Simulation summary

MnCo3 in P4/mmm, no. 123 / MEAM (force field) / lowest optical phonon at the zone centre (negative if imaginary): 103.0 cm⁻¹
BaPbI in R-3m, no. 166 / SevenNet-0+D3(BJ) (machine-learned potential) / lowest optical phonon at the zone centre (negative if imaginary): 27.55 cm⁻¹
GdAgOTe in P4/nmm, no. 129 / r2SCAN meta-GGA / lowest optical phonon at the zone centre (negative if imaginary): 39.89 cm⁻¹
LiTlO in C2/m / MACE-MPA-0+D3(BJ) (machine-learned potential) / lowest optical phonon at the zone centre (negative if imaginary): 43.58 cm⁻¹
Rb5AgAs2 in R-3m, no. 166 / r2SCAN meta-GGA / lowest optical phonon at the zone centre (negative if imaginary): 36.77 cm⁻¹
Sr2HfFeO6 in Fm-3m, no. 225 / DFT (PBEsol) / lowest optical phonon at the zone centre (negative if imaginary): -58.10 cm⁻¹
CsCrS2 in Immm, no. 71 / PET-OMat-S (machine-learned potential) (remark: doubtful: it relaxed to a cell whose proportions differ from the given one's by over 8%) / lowest optical phonon at the zone centre (negative if imaginary): 11.49 cm⁻¹
CsRbCd2SbP in P-3m1, no. 164 / PET-OMat-S (machine-learned potential) / lowest optical phonon at the zone centre (negative if imaginary): 19.93 cm⁻¹
ScInO3 in Pmn21 / MACE-MPA-0+D3(BJ) (machine-learned potential) / lowest optical phonon at the zone centre (negative if imaginary): 41.56 cm⁻¹
Sn2Si5 in R3m / PET-OMat-S (machine-learned potential) / lowest optical phonon at the zone centre (negative if imaginary): 37.59 cm⁻¹
Fe3Co3Ni4 in P3m1 / EAM (force field) / lowest optical phonon at the zone centre (negative if imaginary): 33.25 cm⁻¹
Ta5Nb4 in Fmmm, no. 69 / PET-OMAD-S (machine-learned potential) / lowest optical phonon at the zone centre (negative if imaginary): 63.23 cm⁻¹
Nb3Mn5Co3Ga in P3m1, no. 156 / PET-OMat-S (machine-learned potential) / lowest optical phonon at the zone centre (negative if imaginary): 99.30 cm⁻¹
Ag2PbSe3 in Cmc21, no. 36 / MACE-MPA-0 (machine-learned potential) / lowest optical phonon at the zone centre (negative if imaginary): 23.87 cm⁻¹
YBO2Se in Cmc21 / MACE-MPA-0+D3(BJ) (machine-learned potential) / lowest optical phonon at the zone centre (negative if imaginary): 81.54 cm⁻¹
Na2Al2As3 in P21/c, no. 14, (010) in-plane biaxial strain of +2.4%, no out-of-plane cell relaxation / DFT (PBEsol) / lowest optical phonon at the zone centre (negative if imaginary): 29.84 cm⁻¹
Mg3Lu4Al in P4/mmm, no. 123 / DFT (PBEsol) / lowest optical phonon at the zone centre (negative if imaginary): 53.11 cm⁻¹
lead thiosilicate in Ama2, no. 40 / SevenNet-0 (machine-learned potential) / lowest optical phonon at the zone centre (negative if imaginary): 17.58 cm⁻¹
Cs3RbBr4 in Im-3m, no. 229 / DFT (PBEsol) / lowest optical phonon at the zone centre (negative if imaginary): 32.57 cm⁻¹ / mean electronic relative permittivity: 3.135 / long-wavelength refractive index (mean over directions): 1.770 / birefringence (extraordinary less ordinary index): 0.000
silver indium ditelluride in P3m1, no. 156 / r2SCAN meta-GGA / lowest optical phonon at the zone centre (negative if imaginary): 23.87 cm⁻¹
TaMo15 in Pm-3m, no. 221 / PET-OMAD-S (machine-learned potential) / lowest optical phonon at the zone centre (negative if imaginary): 131.3 cm⁻¹
CaYCu4 in F-43m, no. 216 / PET-MAD-S 1.6 (machine-learned potential) / lowest optical phonon at the zone centre (negative if imaginary): 66.05 cm⁻¹
TiTaNbCo in F-43m / DFT (PBEsol) / lowest optical phonon at the zone centre (negative if imaginary): 178.7 cm⁻¹
Sr2Ti2Sb2OF2 in I4/mmm, +2.25% biaxial strain in the (001) plane / DFT (PBEsol) / lowest optical phonon at the zone centre (negative if imaginary): 76.22 cm⁻¹
V2Co3Pd in C2 / PET-OMat-S (machine-learned potential) / lowest optical phonon at the zone centre (negative if imaginary): 60.05 cm⁻¹
ZrNb3Mo3Al in R3, no. 146 / MACE-MPA-0 (machine-learned potential) / lowest optical phonon at the zone centre (negative if imaginary): 88.12 cm⁻¹
Al3ScO6 in R-3, no. 148 / DFT (PBEsol) (remark: doubtful: two programs disagree under PBEsol) / lowest optical phonon at the zone centre (negative if imaginary): 63.23 cm⁻¹
USi3 in Pm-3m / HSE06 hybrid DFT / lowest optical phonon at the zone centre (negative if imaginary): 190.4 cm⁻¹
Hf2Ti2Hg2AlGa in Pmm2, no. 25 / SevenNet-0 (machine-learned potential) / lowest optical phonon at the zone centre (negative if imaginary): 37.90 cm⁻¹
PbZnTe2 in R3m, no. 160, (0001) in-plane biaxial strain of +2%, no out-of-plane cell relaxation / HSE06+D3 / lowest optical phonon at the zone centre (negative if imaginary): 21.04 cm⁻¹
Sc3Ni2Ag3 in P-62m, no. 189 / DFT (PBEsol) / lowest optical phonon at the zone centre (negative if imaginary): 82.50 cm⁻¹
Ru4NiSi5 in C2/m / r2SCAN meta-GGA / lowest optical phonon at the zone centre (negative if imaginary): 77.14 cm⁻¹